{"formula": "amorphous Al2O3 surface with an OH density of 7.2 nm⁻²", "case": "reaction [C6H5S]* + Mo(CO)6 → [C6H5S]Mo(CO)5* + CO at a full inhibitor layer of benzenethiol (bound by PhSH + OH* → C6H5S* + H2O; 2.7 per nm²), less one molecule per cell,, 1.11 nm² periodic slab model", "xc": "r2SCAN+rVV10", "remark": "one patch of a glass that a learned potential made; the slab has a lower form", "Bader atomic charge of the S atom taking part in the reaction, at the transition state [e]": -0.58, "Bader atomic charge of the Mo atom taking part in the reaction, at the transition state [e]": 1.46, "Bader atomic charge of the C atom taking part in the reaction, at the transition state [e]": 1.14}